Calculated properties

ZrScTe4 in P2/m by r2SCAN+rVV10 => L* 69, a* (CIELAB colour) 1, yellowness (b*) 13, C* 13
RbCuUTe3 in Cmcm by HSE06 => calculated E_gap 1.59 eV